First-principles data

We ran LDA on r2SCAN+rVV10 geometries on a freestanding ZrO2 membrane with (100) faces and 6 cation layers, derived from the polar oIII polymorph (Pca2_1) (polar axis c, 1×2 cell, bare, 1 Ce for Zr per 51 Å² cell, dopants in the outermost cation layer) (remark: the same calculation in r2SCAN+rVV10 missed its lab check; the doped film is only metastable with the dopants in the middle) and found that its ΔE_seg(Ce) relative to the middle of the film, < 0 if favorable is -0.880 eV per Ce.

We ran LDA on r2SCAN+rVV10 geometries on an unsupported (101) nanosheet comprising 6 cationic layers of t-Hf0.5Zr0.5O2 (P42/nmc) (indexed on a 3.6 × 3.6 × 5.2 Å cell, Hf and Zr in alternate planes, bare, doped with 1 Ce for Hf per 45 Å² cell, dopants in the outermost cation layer) (remark: the same calculation in r2SCAN+rVV10 missed its lab check) and found that its ΔE_seg(Ce) relative to the middle of the film, < 0 if favorable is -1.067 eV per Ce.